DFT results

| Compound | Symmetry | Method | Result |
|---|---|---|---|
| Sr2LaMg | P4mm, no. 99 | DFT (r2SCAN) | electrons per atom (filled shells, La 5d) 2.8; band centre from the Fermi level (filled shells, La 5d) -0.89 eV; electrons per atom (filled shells, La 4f) 0.1; band centre from the Fermi level (filled shells, La 4f) -0.56 eV |
| La2NiRh2Si3 | Amm2, no. 38 | DFT (r2SCAN) | unscreened plasma energy of free electrons 3.16 eV; least unscreened plasma energy over polarisations 2.73 eV; lowest plasmon 14.79 eV; sunlight absorbed by an opaque piece 47 %; daylight through a 10 nm film 31 %; width of hyperbolic range 0.00 eV |
| Ba3Te2Br | C2/m, no. 12 | r2SCAN+rVV10 | states at the Fermi level 0.35 per eV per atom |
| Na2SrZnSb2 | Pmc2_1, no. 26 | r2SCAN+rVV10 | distance to the next valence band 0.05 eV |
| Y3CuSiS7 | P6_3, no. 173 | DFT (r2SCAN) | bulk modulus 73 GPa |
| NaPuCl4 | P4/mmm, no. 123 | r2SCAN+rVV10 | hole mass (in the ab plane) 2.6 m_e |
| Na2CeScCl8 | P2/m, no. 10 | r2SCAN+U shifted to the HSE06 gap | refractive index at 589 nm (at 37° from a) 1.63; refractive index at 589 nm (along b) 1.68; refractive index at 589 nm (at 40° from c) 1.71 |
| C26H20O4 | P-1, no. 2 | r2SCAN+rVV10 | distance to the next valence band 0.00 eV |
| LaFeGa | C2/m, no. 12 | DFT (r2SCAN) | volume 22 Å³/atom |
| LaAg3Al2 | P6/mmm, no. 191 | DFT (r2SCAN) | reflectance (450 nm) 43 %; reflectance (550 nm) 58 %; reflectance (633 nm) 60 %; reflectance (650 nm) 59 % |
| ZnHf4N3 | P6_3/mmc, no. 194 | DFT (r2SCAN) | electrons per atom (filled shells, Zn 3d) 9.9; band centre from the Fermi level (filled shells, Zn 3d) -6.88 eV; electrons per atom (filled shells, Hf 5d) 2.7; band centre from the Fermi level (filled shells, Hf 5d) -3.60 eV; electrons per atom (filled shells, N 2p) 4.1; band centre from the Fermi level (filled shells, N 2p) -5.82 eV |
| BaPbCu2F8 | I422 | r2SCAN+U | nearest neighbours (Cu–F) 1.89 Å; nearest neighbours (Pb–F) 2.55 Å; nearest neighbours (Ba–F) 2.65 Å |
| Au3Se5 | P1, no. 1 | r2SCAN+rVV10 | mean Bader charge (Au) 0.11 e; mean Bader charge (Se) -0.07 e |
| Mg6AlBi | Amm2, no. 38 | DFT (r2SCAN) | permittivity at 633 nm (ε1) -29; permittivity at 633 nm (ε2) 27 |
| Cs2Cu2ZrS4 | C222, no. 21 | r2SCAN+rVV10 | band centre from the valence band top (filled shells, S 3p) -2.64 eV |
| Sc4Ir3Ag | P4/mmm | DFT (r2SCAN) | width of hyperbolic range 0.00 eV; mean interband ε2 from 800 to 2500 nm 47 |
| RbCa(NH2)3 | C2/c, no. 15 | hybrid DFT (HSE06) | theoretical least direct gap 3.61 eV; theoretical band gap with spin-orbit coupling 3.48 eV |
| rock salt tin monotelluride | - | r2SCAN+rVV10 | reflectance (450 nm) 74 %; reflectance (550 nm) 72 %; reflectance (633 nm) 80 %; reflectance (650 nm) 79 % |
| Mg4PdPtGe2 | P-6m2 | DFT (r2SCAN) | volume 18 Å³/atom |
| Y3RuPt2 | P4/mmm, no. 123 | DFT (r2SCAN) | plasma frequency 5.15 eV; rms Fermi velocity 7.11 ×10⁵ m/s; resistivity times mean free path 14.3 ×10⁻¹⁶ Ω m²; lowest plasma frequency 4.54 eV; highest plasma frequency 6.19 eV; resistivity times mean free path along best axis 10.7 ×10⁻¹⁶ Ω m² |
| CaCu4Al6 | P-6m2, no. 187 | DFT (r2SCAN) | width of hyperbolic range 0.00 eV; mean interband ε2 from 800 to 2500 nm 55 |
| Ca4Mg3Ag | P4/mmm, no. 123 | DFT (r2SCAN) | plasma frequency 5.13 eV; rms Fermi velocity 6.13 ×10⁵ m/s; resistivity times mean free path 12.6 ×10⁻¹⁶ Ω m²; lowest plasma frequency 4.89 eV; highest plasma frequency 5.25 eV; resistivity times mean free path along best axis 12.1 ×10⁻¹⁶ Ω m² |
| Li4DySc3Se8 | R-3m | r2SCAN shifted to the HSE06 gap | refractive index at 589 nm (across c) 2.92; refractive index at 589 nm (along c) 2.66 |
| Sc3NiRh2Sn3 | P-62m, no. 189 | DFT (r2SCAN) | permittivity at 633 nm (ε1) 8.1; permittivity at 633 nm (ε2) 21 |